Simulation summary

TiSnSe4 (P-3m1) by PBE+D3(BJ) → density of states at the Fermi level 0.189 states/eV per atom
FeNbSe4 (No. 8), (100)-plane biaxial strain: +0.5% by PBE+D3(BJ) → density of states at the Fermi level 0.317 states/eV per atom, elastic strain energy 0.504 meV atom⁻¹, mean in-plane normal stress in the tension-positive convention 0.831 GPa